Calculated properties

Within rev-vdW-DF2, a sheet of GeS2Sb2Te2 [R3m] (2 layers) (remark: doubtful) is found to have a WF of 6.3 eV.
A (100) slab of GeTeZr [P4/nmm] (11.6 Å film) was studied in LDA, where its WF equals 4.4 eV.
Within PBEsol, a (010) slab of ordered Hf0.5Ti0.5N [C2/m] (9.3 Å film) is found to have a WF of 3.1 eV.
Experiment gives NiSi2 (Fm-3m) a work function of 5.03 eV. Within PBE, a (111) slab of fluorite-type NiSi2 (6.3 Å film) is found to have a WF of 4.5 eV.